We ran PBE+D3(BJ) on trigonal In3GaSe2S2 (space group P3m1) ((0001) biaxial strain, ε = +1.5%) and found that its volume is 27.0 Å3/atom. We ran r²SCAN on trigonal Cd3Se2Te (space group P3m1) and found that its volume is 30.9 Å3/atom. We ran GGA-PBE on rhombohedral Cs2Zn3ZrF12 (space group R-3m) and found that its volume is 17.9 Å3/atom. When trigonal Cd2SeTe (space group P3m1) ((0001) biaxial strain, ε = +1.5%) is calculated with bond-order (force field), the volume is 31.2 Å3/atom. When trigonal GeSnC2 (space group P3m1) is calculated with rev-vdW-DF2, the volume is 13.7 Å3/atom. We ran GGA-PBEsol on rhombohedral GaAlO3 (space group R-3) and found that its volume is 9.1 Å3/atom. When hexagonal CaZrPd6Si4 (space group P6/mmm) is calculated with GGA-PBE, the volume is 16.8 Å3/atom. When tetragonal Pb2HfTiO6 (space group P4mm) (at 5 gigapascals) is calculated with PET-OMat-S (machine-learned potential), the volume is 13.2 Å3/atom. When monoclinic Sn2SeTe (space group Cm) (uniaxial [001] strain of +0.75%) is calculated with GGA-PBEsol, the volume is 28.7 Å3/atom. We ran SevenNet-0 (machine-learned potential) on tetragonal Ba2TiNbO6 (space group P4/mmm) and found that its volume is 13.8 Å3/atom. We ran PET-OMat-S (machine-learned potential) on hexagonal Li2Co3NbO8 (space group P63mc) (uniaxial [11-20] strain of +1.2%) and found that its volume is 9.7 Å3/atom. We ran LDA on rhombohedral Sn2GeSi (space group R3m) (uniaxial [0001] strain of -3%) and found that its volume is 26.8 Å3/atom.